Within r²SCAN, Co1 Sc1 Sn1 (Pnma) is found to have a magnetisation of 0.00 T, a size of the spin polarisation at Fermi level of 0.00 % and a lead of parallel spins over the best other order of -64 meV per magnetic atom.